DFT results

Calculations on a free-standing 2D crystal of WSSe [No. 164] (layer count 1) with PBE (remark: doubtful) yield a conduction band minimum below the vacuum level of 3.95 eV.
With PBE, we obtain for a free-standing 2D crystal of Sc<sub>2</sub>Sb<sub>2</sub>S<sub>3</sub>Te<sub>3</sub> (remark: doubtful) a conduction band minimum below the vacuum level of 4.78 eV.
With LDA, we obtain for the (100) surface of tetragonal ZrOS [P4/nmm] (14.4 Å film) a conduction band minimum below the vacuum level of 5.00 eV.
With HSE06@PBE, we obtain for a (001) slab of ordered Hf<sub>0.5</sub>Zr<sub>0.5</sub>O<sub>2</sub> [No. 14] (5.4 Å slab) a conduction band minimum below the vacuum level of 2.68 eV.